With r2SCAN, we obtain for Zr5Ta [P-62m] a formation energy of 0.10 eV per atom.